GGA-PBE predicts that CdMnS₂ in C2/m (ε_biax = +2% in the (001) plane) has a longest Cd–X distance (X = first-shell neighbor) of 2.777 Å and a lattice strain Δd/d0 of the (001) planes of -1.461 %.
GGA-PBEsol predicts that Cd₂MnTe₃ in Cm (+1% strain applied along the [010] axis) has a longest Cd–X distance (X = first-shell neighbor) of 2.808 Å and an avg. transverse strain εT of -0.360 %.
GGA-PBE gives Pb₈Cd₂S₅Te₅ in Cm (+1% strain applied along the [100] axis) a longest Cd–X distance (X = first-shell neighbor) of 2.929 Å and an avg. transverse strain εT of -0.158 %.
GGA-PBE gives RbCdGeAs₂ in P1̄ (-1.2% strain applied along the [100] axis) a longest Cd–X distance (X = first-shell neighbor) of 3.258 Å and an avg. transverse strain εT of 0.240 %.
GGA-PBEsol predicts that CdIn2O4 in Imma (-0.75% biaxial strain in the (001) plane) has a longest Cd–X distance (X = first-shell neighbor) of 2.334 Å and a lattice strain Δd/d0 of the (001) planes of 1.005 %.
GGA-PBE gives Cd₂B₂O₅ in P1̄ (ε_biax = +0.5% in the (010) plane) a longest Cd–X distance (X = first-shell neighbor) of 2.571 Å and a lattice strain Δd/d0 of the (010) planes of -0.551 %.
PBE+D3(BJ) predicts that CdSnO₂ in P2₁/m (at p = 9 GPa) has a longest Cd–X distance (X = first-shell neighbor) of 2.320 Å and a volume change of -11.62 %.
r²SCAN gives ordered Cd₀.₇₅Zn₀.₂₅Te in Cm (ε_biax = -3% in the (001) plane) a longest Cd–X distance (X = first-shell neighbor) of 2.843 Å and a lattice strain Δd/d0 of the (001) planes of 3.131 %.
r²SCAN predicts that ordered Cd₀.₅Hg₀.₅S in Cm (-1% strain applied along the [100] axis) has a longest Cd–X distance (X = first-shell neighbor) of 2.551 Å and an avg. transverse strain εT of 0.374 %.
r²SCAN gives CdZnSn₄O₁₀ in Amm2 (ε_biax = +1% in the (010) plane) a longest Cd–X distance (X = first-shell neighbor) of 2.480 Å and a lattice strain Δd/d0 of the (010) planes of -0.982 %.
GGA-PBEsol predicts that Mg₂Zn₃CdO₆ in Cm (-3% strain applied along the [010] axis) has a longest Cd–X distance (X = first-shell neighbor) of 2.168 Å and an avg. transverse strain εT of 1.053 %.
GGA-PBEsol predicts that CdHg2Zn3O6 in Cm (+3% biaxial strain in the (100) plane) has a longest Cd–X distance (X = first-shell neighbor) of 2.216 Å and a lattice strain Δd/d0 of the (100) planes of -3.330 %.
GGA-PBEsol predicts that Cd3SbAs in Cmme (at 3 GPa) has a longest Cd–X distance (X = first-shell neighbor) of 3.643 Å and a volume change of -8.129 %.
PBE+D3(BJ) gives CdGeO₂Br₂ in Pmm2 (at p = 6 GPa) a longest Cd–X distance (X = first-shell neighbor) of 2.174 Å and a volume change of -9.971 %.
r²SCAN predicts that NbCd in Pmma has a longest Cd–X distance (X = first-shell neighbor) of 3.161 Å.
rVV10 gives Sn₅Cd₃O₈ in Cm (ε_biax = +2.4% in the (001) plane) a longest Cd–X distance (X = first-shell neighbor) of 2.756 Å and a lattice strain Δd/d0 of the (001) planes of -4.336 %.
r²SCAN predicts that ordered Cd₀.₅Zn₀.₅Te in Cm (ε_biax = +1.5% in the (001) plane) has a longest Cd–X distance (X = first-shell neighbor) of 2.845 Å and a lattice strain Δd/d0 of the (001) planes of -1.474 %.
GGA-PBE predicts that Mg₂CdPb in Pmm2 (ε_biax = -1% in the (100) plane) has a longest Cd–X distance (X = first-shell neighbor) of 3.422 Å and a lattice strain Δd/d0 of the (100) planes of 0.840 %.
GGA-PBEsol gives ordered Cd₀.₇₅Zn₀.₂₅Se in Cm (ε_biax = -2% in the (010) plane) a longest Cd–X distance (X = first-shell neighbor) of 2.634 Å and a lattice strain Δd/d0 of the (010) planes of 2.318 %.
GGA-PBEsol gives CdHgPBr in Pmm2 (at p = 4 GPa) a longest Cd–X distance (X = first-shell neighbor) of 2.710 Å and a volume change of -8.884 %.
GGA-PBE gives Cd₂Zn₆SeS₅Te₂ in Cmm2 (ε_biax = -1% in the (001) plane) a longest Cd–X distance (X = first-shell neighbor) of 2.639 Å and a lattice strain Δd/d0 of the (001) planes of 1.174 %.
GGA-PBE gives Cd4SSeTe2 in Pm (at 1 GPa) a longest Cd–X distance (X = first-shell neighbor) of 2.846 Å and a volume change of -2.315 %.
GGA-PBE gives MgCdZn₂O₄ in Cm (ε_biax = -1% in the (001) plane) a longest Cd–X distance (X = first-shell neighbor) of 2.200 Å and a lattice strain Δd/d0 of the (001) planes of 1.109 %.
GGA-PBE predicts that CdZn₂SSe₂ in Cm (-1% strain applied along the [100] axis) has a longest Cd–X distance (X = first-shell neighbor) of 2.659 Å and an avg. transverse strain εT of 0.272 %.
GGA-PBEsol predicts that ordered Mg₀.₂₅Cd₀.₇₅Te in Cm (ε_biax = +2.4% in the (010) plane) has a longest Cd–X distance (X = first-shell neighbor) of 2.841 Å and a lattice strain Δd/d0 of the (010) planes of -2.242 %.
r²SCAN gives CdZn3S2Te2 in Cmm2 (+1% biaxial strain in the (010) plane) a longest Cd–X distance (X = first-shell neighbor) of 2.766 Å and a lattice strain Δd/d0 of the (010) planes of -0.708 %.
GGA-PBEsol predicts that MgCd2ZnO4 in Pm (-0.8% biaxial strain in the (100) plane) has a longest Cd–X distance (X = first-shell neighbor) of 2.224 Å and a lattice strain Δd/d0 of the (100) planes of 1.336 %.
GGA-PBE predicts that Ca₂CdGeO₅ in Pmm2 has a longest Cd–X distance (X = first-shell neighbor) of 2.155 Å.
GGA-PBE gives ordered CdS₀.₇₅Se₀.₂₅ in Pmm2 (ε_biax = +0.8% in the (001) plane) a longest Cd–X distance (X = first-shell neighbor) of 2.673 Å and a lattice strain Δd/d0 of the (001) planes of -1.131 %.
r²SCAN predicts that Hg₃Cd₃STe₅ in Pmmm (at p = 6 GPa) has a longest Cd–X distance (X = first-shell neighbor) of 3.034 Å and a volume change of -8.256 %.
GGA-PBE predicts that CdZn₁₁ in Pmm2 (ε_biax = +1% in the (100) plane) (remark: doubtful) has a longest Cd–X distance (X = first-shell neighbor) of 3.008 Å.
GGA-PBE predicts that Mg2Cd2S3Se in Cmmm (+2% biaxial strain in the (010) plane) has a longest Cd–X distance (X = first-shell neighbor) of 2.776 Å and a lattice strain Δd/d0 of the (010) planes of -1.395 %.